Computed values

When the (010) surface of ScSnSbO6 in Cmmm is calculated with DFT (r2SCAN), the ionization energy is 7.57 eV. Measurements on BaBiO3 (C2/m) find a bulk modulus of 157 GPa (high-pressure X-ray diffraction). We ran DFT (r2SCAN) on monoclinic barium bismuthate in No. 12 and found that its bulk modulus is 119 GPa.